Simulation summary

Formula & Space group & System & Method & Remark & Result & experimental value \\
\hline
Sn2Si3Ge5 & I-4m2, tetragonal & - & r2SCAN & - & calculated widest band gap in the vicinity of the Fermi level 0.237 eV; calculated energy gap between occupied and unoccupied states 0.237 eV & - \\
CdHgTe2 & P3m1, trigonal & neutral Cd monovacancy (VCd), 36-atom cell & r2SCAN+D4 & - & calculated widest band gap in the vicinity of the Fermi level 0.310 eV; calculated energy gap between occupied and unoccupied states 0.000 eV & - \\
Zn4SnSiO8 & I-4 & - & PBEsol+D3(BJ) & - & calculated widest band gap in the vicinity of the Fermi level 1.857 eV; calculated energy gap between occupied and unoccupied states 1.857 eV & - \\
CuPt-ordered GaAlAs2 & - & neutral Al monovacancy (VAl), 28-atom cell & HSE06+D3(BJ) & - & calculated widest band gap in the vicinity of the Fermi level 0.980 eV; calculated energy gap between occupied and unoccupied states 0.238 eV; net spin magnetisation per cell 3 Bohr magnetons; maximum local spin moment 0.218 Bohr magnetons & - \\
Ga4TeSe3 & P3m1, trigonal & - & r2SCAN & - & calculated widest band gap in the vicinity of the Fermi level 0.951 eV; calculated energy gap between occupied and unoccupied states 0.951 eV & - \\
In4PAs2Sb & Pmm2 & neutral Sb-on-P antisite, 32-atom cell & PBEsol0 & doubtful: the step to a band edge, which was taken from another method's bands, may not hold here & calculated widest band gap in the vicinity of the Fermi level 0.650 eV; calculated energy gap between occupied and unoccupied states 0.650 eV & - \\
β-germanium(IV) nitride & - & substitutional S impurity at the N site (SN) (site 1 of 2), 1 in 16 & HSEsol & - & calculated widest band gap in the vicinity of the Fermi level 2.187 eV; calculated energy gap between occupied and unoccupied states 0.000 eV & - \\
Al6P5As & P-4m2, tetragonal & neutral P-on-As antisite (PAs), 48-atom cell & HSE06 & - & calculated widest band gap in the vicinity of the Fermi level 2.152 eV; calculated energy gap between occupied and unoccupied states 2.152 eV & - \\
Mg4TeO7 & F-43m, cubic & - & HSE06 & - & calculated widest band gap in the vicinity of the Fermi level 2.335 eV; calculated energy gap between occupied and unoccupied states 2.335 eV & - \\
Pb3ZrTi2O9 & Pmm2, orthorhombic & substitutional Cl impurity at the O site (ClO) (site 3 of 6), 1 in 18 & HSE06 & doubtful & calculated widest band gap in the vicinity of the Fermi level 3.232 eV; net spin magnetisation per cell 0.000 Bohr magnetons; maximum local spin moment 0.000 Bohr magnetons & - \\
rhombohedral aluminium carbide & R-3m, rhombohedral & - & r2SCAN+D4 & - & calculated widest band gap in the vicinity of the Fermi level 1.679 eV; calculated energy gap between occupied and unoccupied states 1.679 eV & band gap 3.0 eV (approximate value) \\
SiGe & Imm2, orthorhombic & - & PBE0@PBE & - & calculated widest band gap in the vicinity of the Fermi level 1.526 eV; calculated energy gap between occupied and unoccupied states 1.526 eV & Si0.5Ge0.5 (alloy, amorphous): optical gap 1.45 eV (film, hydrogenated a-Si,Ge:H, about 50 at.% Ge, glow discharge, Tauc plot) \\
ordered K0.4Na0.6Br & I4/mmm & rubidium atom occupying a potassium lattice site, on 1 of 10 sublattice sites & PBE & - & calculated widest band gap in the vicinity of the Fermi level 4.195 eV; calculated energy gap between occupied and unoccupied states 4.195 eV & - \\
B3NP2 & Imm2, orthorhombic & - & PBE+D2 & - & calculated widest band gap in the vicinity of the Fermi level 0.741 eV; calculated energy gap between occupied and unoccupied states 0.741 eV & - \\
Mg4Zn3O7 & Cm, monoclinic & - & PBE+D3(BJ) & - & calculated widest band gap in the vicinity of the Fermi level 2.488 eV; calculated energy gap between occupied and unoccupied states 2.488 eV & - \\
ScAl3O6 & R3, rhombohedral & substitutional N impurity at the O site (NO) (site 2 of 2), 16.7% N & HSE03 & - & calculated widest band gap in the vicinity of the Fermi level 3.242 eV; calculated energy gap between occupied and unoccupied states 2.071 eV; net spin magnetisation per cell 1 Bohr magnetons; maximum local spin moment 0.550 Bohr magnetons & - \\
Ta3NbO10 & Amm2, orthorhombic & neutral Ta monovacancy (VTa) (site 1 of 3), 28-atom cell & HSEsol & doubtful & calculated widest band gap in the vicinity of the Fermi level 0.539 eV & - \\
Sn2GeSi5 & P-42m, tetragonal & neutral Sn-on-Ge antisite (SnGe), 32-atom cell & HSE06@PBE & - & calculated widest band gap in the vicinity of the Fermi level 0.864 eV; calculated energy gap between occupied and unoccupied states 0.864 eV & - \\
β-silicon nitride & P6_3/m, hexagonal & - & HSE06@PBE & - & calculated widest band gap in the vicinity of the Fermi level 5.880 eV; calculated energy gap between occupied and unoccupied states 5.880 eV & Si3N4 (amorphous): band gap 5.0 eV (298 K) \\
GeSiN2O & Cm & neutral Si-on-Ge antisite, 30-atom cell & mBJ & - & calculated widest band gap in the vicinity of the Fermi level 5.292 eV; calculated energy gap between occupied and unoccupied states 5.292 eV & - \\
GeSi2N4 & P2_1/m, monoclinic & neutral N self-interstitial (N_i), 28-atom cell & HSE06 & doubtful & calculated widest band gap in the vicinity of the Fermi level 2.876 eV & - \\
GeSi2O6 & C2, monoclinic & substitutional B impurity at the Si site (BSi), 1 in 8 & PBE0@PBE & - & calculated widest band gap in the vicinity of the Fermi level 5.192 eV; calculated energy gap between occupied and unoccupied states 1.431 eV; net spin magnetisation per cell 1 Bohr magnetons; maximum local spin moment 0.156 Bohr magnetons & - \\
Mg3Zn2O5 & I4/mmm, tetragonal & - & HSE03 & - & calculated widest band gap in the vicinity of the Fermi level 3.760 eV; calculated energy gap between occupied and unoccupied states 3.760 eV & - \\
Mg2GeHfO6 & R3 & neutral Mg vacancy (site 2 of 2), 40-atom cell & HSEsol & - & calculated widest band gap in the vicinity of the Fermi level 4.634 eV; calculated energy gap between occupied and unoccupied states 0.372 eV; net spin magnetisation per cell 2 Bohr magnetons; maximum local spin moment 0.415 Bohr magnetons & - \\